Computed values

[DFT-PBEsol] Ba2SnTiO6 (Fm-3m), P substituting for O, 4.17% P: computed largest gap near E_F = 1.354 eV, computed highest occupied to lowest unoccupied eigenvalue gap = 0.000 eV